DFT results

formula & space group & system & method & remark & total energy with respect to the Cm-ordered phase [meV per atom] \\
\hline
InGaAlSb$_3$ & P1, triclinic & P1 order with 62% unlike pairs & B3LYP & doubtful: it includes the strain energy of another functional's geometry & 0.336 \\
Al2PAs & R3m & - & DFT (PBE) & doubtful: it includes the strain energy of another functional's geometry & 4.161 \\